Simulation summary

Calculations on MgReN2 in P63/mmc with a learned potential, on a structure that the potential relaxed and DFT didn't yield a mean atomic volume of the structure optimised with a machine-learned potential and not with DFT of 9.61 Å³ per atom, an E_f (MLIP energy and geometry, not DFT-relaxed) of -0.351 eV atom⁻¹ and a MLIP energy above competing phases (MLIP-relaxed structure, no DFT relaxation) of 85 meV per atom. Calculations on La7Ni8InO32 in P1 with a learned potential, on a structure that the potential relaxed and DFT didn't yield a mean atomic volume of the structure optimised with a machine-learned potential and not with DFT of 12.40 Å³ per atom, an E_f (MLIP energy and geometry, not DFT-relaxed) of -1.776 eV atom⁻¹ and a MLIP energy above competing phases (MLIP-relaxed structure, no DFT relaxation) of 219 meV per atom. Calculations on CdSc2Zr2Se2S6 in Imm2 with a learned potential, on a structure that the potential relaxed and DFT didn't yield a mean atomic volume of the structure optimised with a machine-learned potential and not with DFT of 23.19 Å³ per atom, an E_f (MLIP energy and geometry, not DFT-relaxed) of -1.713 eV atom⁻¹ and a MLIP energy above competing phases (MLIP-relaxed structure, no DFT relaxation) of 26 meV per atom. Calculations on Nb4ON4 in I4/m with a learned potential, on a structure that the potential relaxed and DFT didn't yield a mean atomic volume of the structure optimised with a machine-learned potential and not with DFT of 10.98 Å³ per atom, an E_f (MLIP energy and geometry, not DFT-relaxed) of -1.366 eV atom⁻¹ and a MLIP energy above competing phases (MLIP-relaxed structure, no DFT relaxation) of 112 meV per atom.